Simulation summary

## the gas-phase dissociation WOI → WO + I
CCSD(T)//ωB97X-D3(BJ) results
remark: not checked against measurements; some of this molecule's thresholds have a large triples correction; a ground state's spin is unsure
D_0: 2.95 eV

## gas-phase dissociation PbMe → Pb + CH3
B2GP-PLYP-D3(BJ)//ωB97X-D3(BJ) results
remark: not checked against measurements; an atom's spin-orbit lowering may be too small
D_0: 1.58 eV

## reaction WI5(g) → WI4(g) + I(g)
PBE0-D3(BJ)//ωB97X-D3(BJ) results
remark: not checked against measurements
D_0: 1.27 eV

## bond scission in a free TiCl2(OH)2 molecule to form TiCl2(OH) and OH
PBE0-D3(BJ)//ωB97X-D3(BJ) results
remark: not checked against measurements
D_0: 4.27 eV

## gas-phase dissociation MoCl4(OtBu) → MoCl4 + OtBu
r²SCAN-D4//ωB97X-D3(BJ) results
remark: not checked against measurements
D_0: 2.51 eV

## Ge + H dissociation channel of the isolated GeH molecule
PBE0-D3(BJ)//ωB97X-D3(BJ) results
remark: not checked against measurements; an atom's spin-orbit lowering may be too small
D_0: 2.73 eV

## reaction RhF2Cl(g) → RhFCl(g) + F(g)
CCSD(T)//ωB97X-D3(BJ) results
remark: not checked against measurements
D_0: 2.90 eV

## reaction ReO2Cl2(g) → ReOCl2(g) + O(g)
r²SCAN-D4//ωB97X-D3(BJ) results
remark: not checked against measurements
D_0: 6.06 eV

## reaction ZnH(NH2)(g) → Zn(NH2)(g) + H(g)
CCSD(T)//ωB97X-D3(BJ) results
remark: not checked against measurements
D_0: 3.52 eV

## bond scission in a free Mn(OH)(CO)3 molecule to form Mn(OH)(CO)2 and CO
PBE0-D3(BJ)//ωB97X-D3(BJ) results
remark: not checked against measurements; a ground state's spin is unsure
D_0: 1.13 eV

## the gas-phase dissociation WOS → WO + S
ωB97M-V//ωB97X-D3(BJ) results
remark: not checked against measurements; a ground state's spin is unsure; spin-contaminated
D_0: 4.62 eV

## the gas-phase dissociation SeO2Br2 → SeO2Br + Br
CCSD(T)//ωB97X-D3(BJ) results
remark: not checked against measurements
D_0: 1.48 eV

## gas-phase dissociation GeH(OMe) → GeH + OCH3
PBE0-D3(BJ)//ωB97X-D3(BJ) results
remark: not checked against measurements
D_0: 3.61 eV

## reaction SiFClI(g) → SiFCl(g) + I(g)
ωB97M-V//ωB97X-D3(BJ) results
remark: not checked against measurements
D_0: 1.06 eV

## gas-phase dissociation BMe2(NH3) → BMe2 + NH3
CCSD(T)//ωB97X-D3(BJ) results
remark: not checked against measurements
D_0: 0.82 eV

## gas-phase dissociation Ru(allyl)Br(CO) → RuBr(CO) + allyl
PBE0-D3(BJ)//ωB97X-D3(BJ) results
remark: not checked against measurements; a ground state's spin is unsure
D_0: 3.19 eV